DFT results

orthorhombic CaAuScS3 (#63); r2SCAN meta-GGA; formation energy from the elements: -1.6 eV/atom
tetragonal Ti2Ga3 (#83); r2SCAN meta-GGA; formation energy from the elements: -0.5 eV/atom
tetragonal Y2Pt4AlSi3 (#115); r2SCAN meta-GGA; formation energy from the elements: -1.2 eV/atom
cubic LaCu3Ti4O12 (#204); r2SCAN+U; formation energy from the elements: -2.7 eV/atom
rhombohedral Rh4PdPt2 (#166); r2SCAN meta-GGA; formation energy from the elements: 0.0 eV/atom
tetragonal Sr2Pd3AuGe4 (#115); r2SCAN meta-GGA; formation energy from the elements: -0.7 eV/atom
trigonal Ba3FeSn2O9 (#164); r2SCAN+U; formation energy from the elements: -2.4 eV/atom
orthorhombic Cs2TcO4 (#62); r2SCAN meta-GGA; formation energy from the elements: -1.9 eV/atom
hexagonal CaCu2Al3 (#191); r2SCAN meta-GGA; formation energy from the elements: -0.4 eV/atom
tetragonal Tl3Re2OBr10 (#139); r2SCAN+rVV10; formation energy from the elements: -0.7 eV/atom
triclinic Ag2Zn2F7 (#2); r2SCAN meta-GGA; formation energy from the elements: -1.9 eV/atom
orthorhombic EuSc2Se4 (#62); r2SCAN meta-GGA; formation energy from the elements: -2.1 eV/atom
cubic K2LiEuCl6 (#225); r2SCAN+rVV10; formation energy from the elements: -2.3 eV/atom
monoclinic AgGa2O2(AsO4) (#15); r2SCAN meta-GGA; formation energy from the elements: -1.5 eV/atom
tetragonal Y2TiPt4Al3 (#115); r2SCAN meta-GGA; formation energy from the elements: -1.1 eV/atom
rhombohedral Cs2ZnV3F12 (#166); r2SCAN+U; formation energy from the elements: -3.1 eV/atom
hexagonal La3Pd2PtSn3 (#189); r2SCAN meta-GGA; formation energy from the elements: -1.0 eV/atom
SrRhPdSnSb (P4/nmm); r2SCAN meta-GGA; formation energy from the elements: -0.8 eV/atom
rhombohedral MgCoMn3O8 (#166); r2SCAN+U; formation energy from the elements: -1.9 eV/atom
B1 barium oxide; r2SCAN+rVV10; formation energy from the elements: -2.8 eV/atom; vs expt.: formation enthalpy = -133 kcal/mol (291 K)
orthorhombic Cs2TeCl (#63); r2SCAN+rVV10; formation energy from the elements: -1.6 eV/atom
tetragonal MnAlSi (#129); r2SCAN meta-GGA; formation energy from the elements: -0.3 eV/atom
monoclinic TlV4O8 (#8); r2SCAN+U; formation energy from the elements: -2.3 eV/atom
tetragonal BiIn2Te4 (#87); r2SCAN+rVV10; formation energy from the elements: -0.3 eV/atom